Calculated properties

amorphous oxide of In and Zn in the atomic ratio 1:5, Zn atom (bonded to 4 O; 2.37 Å from the defect) at interstitial H (charge +1; as a hydroxyl; nearest metals Zn at 2.4 Å, Zn at 2.4 Å, Zn at 2.6 Å, Zn at 2.6 Å and In at 2.7 Å) by HSE06 on r²SCAN geometries (remark: such values missed their lab check; a learned potential made the glass) → quadrupole coupling C_Q of ⁶⁷Zn 24.6 MHz
amorphous InGaZnO_x (In/Ga/Zn molar ratio 2/1/3), Zn atom (bonded to 4 O; 3.65 Å from the defect) at interstitial H (charge -1; as H on metal; nearest metals Zn at 1.7 Å, Zn at 1.7 Å, Zn at 2.5 Å, Zn at 2.7 Å and In at 3.0 Å) by HSE06 on r²SCAN geometries (remark: such values missed their lab check; a learned potential made the glass; usually not the lowest form at this charge; includes a lasting rearrangement of the glass) → quadrupole coupling C_Q of ⁶⁷Zn 37.0 MHz
amorphous InGaZnO_x (In/Ga/Zn molar ratio 5/1/6), Zn atom (bonded to 5 O; to 6 O without the defect; 2.72 Å from the defect) at an O vacancy (charge 0; the missing O was bonded to 2 In and 2 Zn; nearest metals In at 1.6 Å, In at 1.9 Å, Zn at 2.3 Å, Zn at 2.7 Å and Zn at 2.9 Å) by r²SCAN (remark: such values missed their lab check; a learned potential made the glass) → quadrupole coupling C_Q of ⁶⁷Zn -21.6 MHz, field-gradient asymmetry η 0.86
amorphous In-Ga-Zn oxide (In:Ga:Zn = 1:1:4), Zn atom (bonded to 4 O; 3.68 Å from the defect) at an O vacancy holding two H (charge +2; as one H on metal and a hydroxyl; the missing O was bonded to 2 In and 2 Zn; nearest metals In at 1.9 Å, Zn at 2.1 Å, Zn at 2.2 Å, Ga at 3.1 Å and In at 3.2 Å) by LAK on r²SCAN geometries (remark: such values missed their lab check; a learned potential made the glass) → quadrupole coupling C_Q of ⁶⁷Zn 17.5 MHz